Computed values

Formula & Functional & Remark & Reaction energy for separately adsorbed reactants and products [eV] \\
\hline
the reaction Ta(NH3)F3* → Ta(NH2)(HF)F2* on N-terminated ε-TaN(10-11) & RPBE//rev-vdW-DF2 & this method puts whole depositions too far uphill & 1.34 \\